crystal & space group & case & functional & remark & E$_{form}$ [eV] \\
\hline
Sn3Si4 & Cm & neutral O interstitial, 42-atom cell, Si-rich & DFT (PBEsol) & - & -3.61 \\
MgIrAl2 & Fm-3m & neutral Ir vacancy, 32-atom cell, from the pure elements & PET-MAD-S 1.6 (machine-learned potential) & - & 1.39 \\
Ca$_3$AsCl$_3$ & Pm$\bar{3}$m & neutral interstitial Cl (Cl$_\text{i}$), 28 atoms per supercell, pure elements as reference & r²SCAN+D3(BJ) & doubtful: it includes the strain energy of another functional's geometry & -0.64 \\
Ga$_2$AlP$_3$ & P3m1 & neutral Ga vacancy (V$_\text{Ga}$) (site 2 of 2), 24 atoms per supercell, pure elements as reference & PBEsol+D3 & doubtful: it includes the strain energy of another functional's geometry & 4.43 \\
wurtzite ZnSe & P63mc & neutral Cu interstitial, 36-atom cell, Se-rich & DFT (PBE) & - & 2.51 \\
Ba2ScTaO6 & P4/mmm & neutral O vacancy (next to 1 Sc and 1 Ta), 30-atom cell, from the pure elements & DFT (PBEsol) & - & 6.15 \\
antiperovskite Na$_3$OCl & - & neutral Na vacancy (V$_\text{Na}$), 35 atoms per supercell, pure elements as reference & DFT-LDA & - & 2.96 \\
SiC & I-4m2 & neutral Si-on-C antisite, under -1.2% of biaxial strain in the (001) plane, 32-atom cell, Si-rich & DFT (PBE) & - & 3.99 \\
YSc$_5$In$_2$N$_8$ & R3m & neutral Cu at an interstitial site (Cu$_\text{i}$), 48 atoms per supercell, pure elements as reference & r²SCAN+D3(BJ)-ATM & doubtful: it includes the strain energy of another functional's geometry & 4.74 \\
Ca$_3$In$_2$As$_4$ & Pnnm & neutral Ca vacancy (V$_\text{Ca}$) (10-fold site), 36 atoms per supercell, pure elements as reference & PET-OMat-S (machine-learned potential) & - & 3.72 \\
Ge2Si5C & Pmm2 & neutral Si vacancy (site 3 of 3), 32-atom cell, from the pure elements & r2SCAN meta-GGA & doubtful: it includes the strain energy of another functional's geometry & 2.79 \\
Al3InP2Sb2 & P1 & neutral P-on-Sb antisite (next to 4 Al), 32-atom cell, from the pure elements & DFT (PBE) & - & -0.57 \\
ditungsten boride & I4/mcm & neutral W vacancy (V$_\text{W}$), 24-atom cell, B-rich growth conditions & DFT (PBE) & doubtful: it includes the strain energy of another functional's geometry & 2.18 \\
LiTi$_2$O$_4$ & I4$_1$/amd & neutral O vacancy (V$_\text{O}$), 28 atoms per supercell, pure elements as reference & SevenNet-l3i5 (machine-learned potential) & - & 5.71 \\
fluorite-type LuH2 & Fm-3m & neutral Lu vacancy, 24-atom cell, H-rich & optB88-vdW & - & 0.96 \\
Ga$_2$Al$_2$N$_3$P & P3m1 & neutral antisite Ga on the Al sublattice (Ga$_\text{Al}$) (next to 1 N), 32 atoms per supercell, pure elements as reference & PET-MAD-S 1.6 (machine-learned potential) & - & 0.81 \\
zinc-blende indium(III) arsenide & F$\bar{4}$3m & neutral interstitial As (As$_\text{i}$), 32-atom cell, As-rich growth conditions & DFT (PBEsol) & - & 2.55 \\
HfTi$_5$N$_6$ & C2/m & neutral Ti vacancy (V$_\text{Ti}$) (site 2 of 3), 24 atoms per supercell, pure elements as reference & vdW-DF-C09 & doubtful: it includes the strain energy of another functional's geometry & 4.20 \\
ordered ZnS$_{0.5}$Te$_{0.5}$ & R3m & neutral antisite Zn on the Te sublattice (Zn$_\text{Te}$), 28 atoms per supercell, pure elements as reference & MACE-MPA-0 (machine-learned potential) & - & 2.52 \\
ordered GaAs$_{0.5}$Sb$_{0.5}$ & Pmm2 & neutral antisite Sb on the As sublattice (Sb$_\text{As}$) (site 2 of 2), 24 atoms per supercell, pure elements as reference & PET-OMat-S (machine-learned potential) & - & 0.40 \\
WTi3O8 & Cmmm & neutral Ti vacancy (site 1 of 2), 24-atom cell, from the pure elements & DFT (PBEsol) & - & 4.13 \\
TaW$_2$N$_3$ & P$\bar{6}$m2 & neutral W vacancy (V$_\text{W}$), 24 atoms per supercell, pure elements as reference & TPSS & doubtful: it includes the strain energy of another functional's geometry & -1.65 \\
ordered YSc$_{0.5}$In$_{0.5}$N$_2$ & C2/m & neutral Cu at an interstitial site (Cu$_\text{i}$), 32 atoms per supercell, pure elements as reference & DFT (PBE) & doubtful: it includes the strain energy of another functional's geometry & 4.60 \\
gallium(II) sulfide & - & neutral Ga vacancy (V$_\text{Ga}$) in a sheet, 36-atom cell, Ga-rich growth conditions & vdW-DF2 & doubtful: it includes the strain energy of another functional's geometry & 2.95 \\